Crystal  Space group  System  Method  Remark  Result
zinc-blende cadmium(II) telluride  F-43m, #216  -0.5% axial strain in the [001] direction  DFT-r2SCAN  -  strain energy 0.106 meV per atom; uniaxial tensile stress (negative in compression) -0.115 GPa
HfSe8Sn2Zr  C2, #5  -3% biaxial strain parallel to (010)  PET-MAD-S 1.6+D3(BJ) (machine-learned potential)  -  strain energy 2.023 meV per atom; avg. in-plane stress (+ = tension) -0.370 GPa
33R-carborundum  -  uniaxial ε_[1-100] = +1%, ε⊥ = 0  DFT-PBE  -  strain energy 1.564 meV per atom; uniaxial tensile stress (negative in compression) 4.740 GPa
GaAsP2  -  sheet, +0.75% uniaxial strain along a shortest lattice vector  WC  -  strain energy 0.383 meV per atom; uniaxial stress as force per unit width (positive for tension) 0.546 N/m
BaBi2Mg2  P-3m1, #164  -3% biaxial strain parallel to (0001)  r²SCAN+rVV10  -  strain energy 16.18 meV per atom; avg. in-plane stress (+ = tension) -2.658 GPa
CoFeGa2  P4/mmm, #123  uniaxial ε_[110] = -3.6%, ε⊥ = 0  DFT-PBEsol  doubtful  strain energy 18.87 meV per atom
indium gallium zinc oxide (InGaZnO4)  R3m, #160  under biaxial strain of +1.6% in the (0001) plane, other dimensions fixed  DFT-PBE  -  strain energy 6.547 meV per atom; avg. in-plane stress (+ = tension) 5.196 GPa
Mn3TeO6  R-3  +2% biaxial strain in the (0001) plane  MACE-MPA-0 (machine-learned potential)  not the ground state  strain energy 6.202 meV per atom; avg. in-plane stress (+ = tension) 3.852 GPa